- Cu at the Σ9 (114)[1-10] symmetric tilt grain boundary in bcc W, substituting for W, 2.35 solute atoms per nm²: r²SCAN minimum Cu–W separation 2.53 Å, net Bader charge of the Cu solute atom -0.60 e, expansion normal to the boundary relative to the clean boundary -0.19 Å